Simulation summary

- two-atom system of uncharged Y and Nb in free space, lowest electronic state found: scalar-relativistic r2SCAN (remark: the basis may hold a barely bound electron too tightly) HOMO energy at 0.35 Å -0.53 eV
- an isolated pair of neutral Ag and Sb atoms, lowest electronic state found: scalar-relativistic r2SCAN HOMO energy at 2.4 Å -5.32 eV
- two-atom system of uncharged He and Tc in free space, lowest electronic state found: scalar-relativistic r2SCAN HOMO energy at 0.7 Å -4.44 eV, HOMO energy at 0.8 Å -4.50 eV, HOMO energy at 0.9 Å -4.50 eV, HOMO energy at 1 Å -4.25 eV, HOMO energy at 1.1 Å -4.02 eV, HOMO energy at 1.2 Å -3.81 eV
- two-atom system of uncharged Cd and Sb in free space, lowest electronic state found: scalar-relativistic r2SCAN HOMO energy at 0.8 Å -1.51 eV, HOMO energy at 0.9 Å -1.40 eV, HOMO energy at 1 Å -4.50 eV, HOMO energy at 1.1 Å -6.48 eV, HOMO energy at 1.2 Å -6.00 eV, HOMO energy at 1.3 Å -5.83 eV
- two-atom system of uncharged O and Se in free space, lowest electronic state found: scalar-relativistic r2SCAN HOMO energy at 0.45 Å -3.56 eV, HOMO energy at 0.5 Å -3.25 eV, HOMO energy at 0.6 Å -3.71 eV, HOMO energy at 0.7 Å -3.85 eV, HOMO energy at 0.8 Å -4.27 eV, HOMO energy at 0.9 Å -4.19 eV
- two-atom system of uncharged Ar and Ta in free space, lowest electronic state found: scalar-relativistic r2SCAN HOMO energy at 0.7 Å -4.72 eV, HOMO energy at 0.8 Å -4.58 eV, HOMO energy at 0.9 Å -3.98 eV, HOMO energy at 1 Å -4.35 eV, HOMO energy at 1.1 Å -4.20 eV, HOMO energy at 1.2 Å -3.26 eV
- two-atom system of uncharged C and Sc in free space, lowest electronic state found: scalar-relativistic r2SCAN HOMO energy at 0.1 Å -3.29 eV, HOMO energy at 0.125 Å -2.54 eV, HOMO energy at 0.15 Å -3.42 eV, HOMO energy at 0.2 Å -2.12 eV, HOMO energy at 0.25 Å -4.36 eV, HOMO energy at 0.3 Å -4.32 eV
- two-atom system of uncharged Mn and Au in free space, lowest electronic state found: scalar-relativistic r2SCAN HOMO energy at 1.3 Å -3.63 eV, HOMO energy at 1.4 Å -3.55 eV, HOMO energy at 1.5 Å -3.11 eV, HOMO energy at 1.6 Å -3.60 eV, HOMO energy at 1.8 Å -4.11 eV, HOMO energy at 2 Å -4.40 eV
- two-atom system of uncharged Be and Mo in free space, lowest electronic state found: scalar-relativistic r2SCAN HOMO energy at 0.8 Å -4.16 eV, HOMO energy at 0.9 Å -4.19 eV, HOMO energy at 1 Å -4.25 eV, HOMO energy at 1.1 Å -4.33 eV, HOMO energy at 1.2 Å -4.38 eV, HOMO energy at 1.3 Å -5.04 eV
- an isolated pair of neutral Al and As atoms, lowest electronic state found: scalar-relativistic r2SCAN HOMO energy at 0.2 Å -4.33 eV, HOMO energy at 0.25 Å -3.72 eV, HOMO energy at 0.3 Å -2.28 eV, HOMO energy at 0.35 Å -2.34 eV, HOMO energy at 0.4 Å -3.13 eV, HOMO energy at 0.45 Å -3.64 eV
- two-atom system of uncharged V and Br in free space, lowest electronic state found: scalar-relativistic r2SCAN HOMO energy at 2 Å -4.02 eV
- two-atom system of uncharged Cr and Mo in free space, lowest electronic state found: scalar-relativistic r2SCAN HOMO energy at 2 Å -4.64 eV
- two-atom system of uncharged C and Al in free space, lowest electronic state found: scalar-relativistic r2SCAN HOMO energy at 1.3 Å -5.78 eV, HOMO energy at 1.4 Å -5.40 eV, HOMO energy at 1.5 Å -5.13 eV, HOMO energy at 1.6 Å -5.41 eV
- two-atom system of uncharged Sr and Cd in free space, lowest electronic state found: scalar-relativistic r2SCAN HOMO energy at 1.3 Å -3.36 eV, HOMO energy at 1.4 Å -3.26 eV, HOMO energy at 1.5 Å -3.14 eV, HOMO energy at 1.6 Å -3.02 eV, HOMO energy at 1.8 Å -2.77 eV, HOMO energy at 2 Å -3.29 eV
- two-atom system of uncharged He and Os in free space, lowest electronic state found: scalar-relativistic r2SCAN HOMO energy at 1.4 Å -4.83 eV, HOMO energy at 1.5 Å -4.81 eV, HOMO energy at 1.6 Å -4.81 eV, HOMO energy at 1.8 Å -4.71 eV, HOMO energy at 2 Å -4.68 eV, HOMO energy at 2.2 Å -4.72 eV
- two-atom system of uncharged S and Ge in free space, lowest electronic state found: scalar-relativistic r2SCAN HOMO energy at 0.2 Å -4.03 eV, HOMO energy at 0.25 Å -3.99 eV, HOMO energy at 0.3 Å -3.70 eV, HOMO energy at 0.35 Å -3.60 eV, HOMO energy at 0.4 Å -3.90 eV, HOMO energy at 0.45 Å -3.51 eV
- two-atom system of uncharged Li and Ru in free space, lowest electronic state found: scalar-relativistic r2SCAN HOMO energy at 0.1 Å -4.58 eV, HOMO energy at 0.125 Å -4.66 eV, HOMO energy at 0.15 Å -4.74 eV, HOMO energy at 0.2 Å -4.82 eV, HOMO energy at 0.25 Å -4.88 eV, HOMO energy at 0.3 Å -4.76 eV
- an isolated pair of neutral O and Kr atoms, lowest electronic state found: scalar-relativistic r2SCAN HOMO energy at 0.15 Å -4.15 eV, HOMO energy at 0.2 Å -4.06 eV, HOMO energy at 0.25 Å -3.80 eV, HOMO energy at 0.3 Å -4.21 eV, HOMO energy at 0.35 Å -5.20 eV, HOMO energy at 0.4 Å -4.60 eV
- two-atom system of uncharged Se and Te in free space, lowest electronic state found: scalar-relativistic r2SCAN HOMO energy at 1.3 Å -3.84 eV, HOMO energy at 1.4 Å -3.98 eV, HOMO energy at 1.5 Å -4.14 eV, HOMO energy at 1.6 Å -4.32 eV, HOMO energy at 1.8 Å -4.72 eV, HOMO energy at 2 Å -5.13 eV
- two-atom system of uncharged As and Bi in free space, lowest electronic state found: scalar-relativistic r2SCAN HOMO energy at 0.35 Å -4.57 eV, HOMO energy at 0.4 Å -3.72 eV, HOMO energy at 0.45 Å -2.73 eV, HOMO energy at 0.5 Å -3.41 eV, HOMO energy at 0.6 Å -3.22 eV, HOMO energy at 0.7 Å -2.35 eV
- two-atom system of uncharged Co and Au in free space, lowest electronic state found: scalar-relativistic r2SCAN HOMO energy at 1.4 Å -3.90 eV, HOMO energy at 1.5 Å -4.06 eV, HOMO energy at 1.6 Å -3.88 eV, HOMO energy at 1.8 Å -3.84 eV, HOMO energy at 2 Å -3.99 eV, HOMO energy at 2.2 Å -4.14 eV
- two-atom system of uncharged F and Sr in free space, lowest electronic state found: scalar-relativistic r2SCAN HOMO energy at 0.15 Å -4.79 eV, HOMO energy at 0.2 Å -4.54 eV, HOMO energy at 0.25 Å -4.56 eV, HOMO energy at 0.3 Å -3.84 eV, HOMO energy at 0.35 Å -4.69 eV, HOMO energy at 0.4 Å -4.74 eV
- two-atom system of uncharged S and Os in free space, lowest electronic state found: scalar-relativistic r2SCAN HOMO energy at 0.7 Å -5.30 eV, HOMO energy at 0.8 Å -5.61 eV, HOMO energy at 0.9 Å -4.98 eV, HOMO energy at 1 Å -4.53 eV, HOMO energy at 1.1 Å -4.32 eV, HOMO energy at 1.2 Å -5.08 eV
- an isolated pair of neutral Ni and Pt atoms, lowest electronic state found: scalar-relativistic r2SCAN HOMO energy at 0.35 Å -5.30 eV, HOMO energy at 0.4 Å -5.32 eV, HOMO energy at 0.45 Å -5.31 eV, HOMO energy at 0.5 Å -5.26 eV, HOMO energy at 0.6 Å -5.70 eV, HOMO energy at 0.7 Å -5.11 eV